We ran PBEsol+D3(BJ) on Sb3AsO6 in P21 (remark: doubtful: it includes the strain energy of another functional's geometry) and found that its energy of mixing from As2O3 and Sb2O3 in the P21/c structure is -8.643 meV/atom.